Calculated properties

DFT (PBE) run on monoclinic Sc2TaNbO8 [C2] finished: volume = 11.3 Å³/atom
PBE+D3(BJ) run on Mo3S5Se [Cm], sheet, 2 layers finished: cleavage energy = 0.55 J/m2
DFT (PBEsol) run on orthorhombic PtAgCuZn [Pmm2], (110) surface plane, film 11.2 angstroms in thickness finished: surface energy = 1.29 J/m2
PET-OMAD-S (machine-learned potential) run on monoclinic Hf2VC3 [P2/m] finished: bulk modulus = 260 GPa